Within r2SCAN+rVV10, Mg₄N₂Se (space group Fd-3m, cubic) is found to have a ρ of 3.15 g/cm^3, an energy above the lowest-energy combination of other phases of 30 meV atom⁻¹ and a cohesive energy of 3.87 eV/atom. CuNbSi (space group P4/nmm, tetragonal) was studied in r2SCAN, where its ρ equals 7.33 g/cm^3, its energy above the lowest-energy combination of other phases equals -31 meV atom⁻¹, its cohesive energy equals 5.52 eV/atom and its density of states at the Fermi level equals 0.15 per eV per atom. Within r2SCAN, BHf₂Pb₂ (space group R-3m, rhombohedral) is found to have a ρ of 12.14 g/cm^3, a cohesive energy of 5.25 eV/atom and a density of states at the Fermi level of 0.342 per eV per atom. AuCu₂Zn₂ (space group I4/mmm, tetragonal) was studied in r2SCAN, where its ρ equals 11.17 g/cm^3, its energy above the lowest-energy combination of other phases equals 10 meV atom⁻¹, its cohesive energy equals 2.95 eV/atom and its density of states at the Fermi level equals 0.25 per eV per atom. Within r2SCAN, S₂SbTl (space group R-3, rhombohedral) is found to have a ρ of 5.60 g/cm^3, an energy above the lowest-energy combination of other phases of 23 meV atom⁻¹ and a cohesive energy of 3.03 eV/atom. In the lab, S2SbTl (weissbergite, P-1) shows a density of 5.79 g/cm³. B₃Nb₂Pb (space group Cmmm, orthorhombic) was studied in r2SCAN, where its ρ equals 8.38 g/cm^3, its energy above the lowest-energy combination of other phases equals 121 meV atom⁻¹, its cohesive energy equals 6.27 eV/atom and its density of states at the Fermi level equals 0.29 per eV per atom. Within r2SCAN+U, MgO₈PtV₂ (space group C2/m, monoclinic) is found to have a ρ of 5.10 g/cm^3 and an energy above the lowest-energy combination of other phases of 10 meV atom⁻¹. Hf₅N₁₀Y₄ (space group P2/m, monoclinic) was studied in r2SCAN, where its ρ equals 8.93 g/cm^3, its energy above the lowest-energy combination of other phases equals 54 meV atom⁻¹, its cohesive energy equals 6.98 eV/atom and its density of states at the Fermi level equals 0.20 per eV per atom. Al₂KPSe₂ (space group P-4m2, tetragonal) was studied in r2SCAN, where its ρ equals 3.21 g/cm^3, its energy above the lowest-energy combination of other phases equals 48 meV atom⁻¹ and its cohesive energy equals 3.85 eV/atom. Within r2SCAN, Mg2Cd3ZnO6 (space group C2/m) is found to have a ρ of 6.76 g/cm^3, an energy above the lowest-energy combination of other phases of 70 meV atom⁻¹ and a cohesive energy of 3.91 eV/atom. Within r2SCAN, LiMgSn2Ta3WO16 (space group Cmm2) is found to have a ρ of 7.51 g/cm^3, an energy above the lowest-energy combination of other phases of 14 meV atom⁻¹ and a cohesive energy of 6.27 eV/atom. 8H-SiC (space group P63mc) was studied in r2SCAN, where its ρ equals 3.22 g/cm^3 and its cohesive energy equals 6.44 eV/atom. When SiC (phase not stated) is measured, the density is 3.18 g/cm³ (fibre) and the cohesive energy is 1227 kJ/mol, or 6.359 eV per atom (0 K). NbTe₄Zr (space group Cmcm, orthorhombic) was studied in r2SCAN+D4, where its ρ equals 6.49 g/cm^3, its energy above the lowest-energy combination of other phases equals 60 meV atom⁻¹ and its density of states at the Fermi level equals 0.36 per eV per atom. Cu₃Li₃Ni₆Si₄ (space group F-43m, cubic) was studied in r2SCAN, where its ρ equals 6.56 g/cm^3, its energy above the lowest-energy combination of other phases equals 26 meV atom⁻¹, its cohesive energy equals 4.31 eV/atom and its density of states at the Fermi level equals 0.34 per eV per atom. As₂PbW₉ (space group P4/mmm, tetragonal) was studied in r2SCAN, where its ρ equals 16.21 g/cm^3, its cohesive energy equals 6.64 eV/atom and its density of states at the Fermi level equals 0.432 per eV per atom. Within r2SCAN, YNiGe (space group P63/mmc) is found to have a ρ of 6.57 g/cm^3, an energy above the lowest-energy combination of other phases of 36 meV atom⁻¹, a cohesive energy of 5.01 eV/atom and a density of states at the Fermi level of 0.72 per eV per atom. Within r2SCAN, B₄MnPr (space group Pbam, orthorhombic) is found to have a ρ of 6.18 g/cm^3, an energy above the lowest-energy combination of other phases of 59 meV atom⁻¹ and a density of states at the Fermi level of 0.25 per eV per atom. Ag₄Bi₂CdCr₁₆O₅₆Pb (space group I4, tetragonal) was studied in r2SCAN, where its ρ equals 4.20 g/cm^3, its energy above the lowest-energy combination of other phases equals 23 meV atom⁻¹ and its cohesive energy equals 4.50 eV/atom. Within r2SCAN, KCu (space group Fm-3m) (no spin) is found to have a ρ of 2.26 g/cm^3 and a cohesive energy of 1.72 eV/atom. Cs2Li2Ge4Ta2O15 (space group R32) was studied in r2SCAN, where its ρ equals 4.98 g/cm^3, its energy above the lowest-energy combination of other phases equals 76 meV atom⁻¹ and its cohesive energy equals 5.41 eV/atom. NNi₃Pt (space group Pm-3m, cubic) was studied in PBEsol, where its ρ equals 12.16 g/cm^3, its energy above the lowest-energy combination of other phases equals 19 meV atom⁻¹ and its density of states at the Fermi level equals 1.39 per eV per atom. LuAsO4 (space group I41/a) was studied in r2SCAN, where its ρ equals 7.70 g/cm^3, its energy above the lowest-energy combination of other phases equals 7 meV atom⁻¹ and its cohesive energy equals 5.62 eV/atom. Within r2SCAN, Co₂GeZr (space group Fm-3m, cubic) is found to have a ρ of 8.51 g/cm^3, an energy above the lowest-energy combination of other phases of 87 meV atom⁻¹, a cohesive energy of 5.18 eV/atom and a density of states at the Fermi level of 0.18 per eV per atom. Within r2SCAN, TaW₃ (space group C2/m, monoclinic) is found to have a ρ of 18.62 g/cm^3, an energy above the lowest-energy combination of other phases of 2 meV atom⁻¹, a cohesive energy of 8.06 eV/atom and a density of states at the Fermi level of 0.34 per eV per atom. Within r2SCAN, Ti8Ga5C4 (space group P-6m2) is found to have a ρ of 5.45 g/cm^3, a cohesive energy of 5.62 eV/atom and a density of states at the Fermi level of 0.342 per eV per atom. Ba₂₄O₃₂RuThZr₂ (space group P4/mmm, tetragonal) was studied in r2SCANh, where its ρ equals 5.68 g/cm^3 and its energy above the lowest-energy combination of other phases equals 69 meV atom⁻¹. Within r2SCAN+rVV10, BaIrSb₂ (space group Cmcm, orthorhombic) is found to have a ρ of 8.80 g/cm^3, an energy above the lowest-energy combination of other phases of -2 meV atom⁻¹, a cohesive energy of 4.64 eV/atom and a density of states at the Fermi level of 0.37 per eV per atom. Within r2SCAN+rVV10, BOSc (space group P-3m1, trigonal) is found to have a ρ of 3.34 g/cm^3, a cohesive energy of 6.61 eV/atom and a density of states at the Fermi level of 0.092 per eV per atom. Within r2SCAN+rVV10, CMgO₃ (space group Pnma, orthorhombic) is found to have a ρ of 2.96 g/cm^3, an energy above the lowest-energy combination of other phases of 45 meV atom⁻¹ and a cohesive energy of 5.82 eV/atom. In the lab, CMgO3 (R-3c) shows a cohesive energy of 2707.7 kJ/mol (298.15 K, atomisation enthalpy at 298 K). In the lab, CMgO3 (magnesite, R-3c) shows a density of 3.037 g/cm³ (given as specific gravity). GeN₄Nb₃ (space group R-3m, rhombohedral) was studied in r2SCAN, where its ρ equals 7.35 g/cm^3, its cohesive energy equals 6.12 eV/atom and its density of states at the Fermi level equals 0.375 per eV per atom. Within r2SCAN, In₁₄MnO₂₄Tc (space group P-1, triclinic) is found to have a ρ of 6.88 g/cm^3, an energy above the lowest-energy combination of other phases of 18 meV atom⁻¹ and a cohesive energy of 4.61 eV/atom. Within r2SCAN, Ti2FeNi (space group Fm-3m) is found to have a ρ of 6.54 g/cm^3, a cohesive energy of 4.94 eV/atom and a density of states at the Fermi level of 1.129 per eV per atom.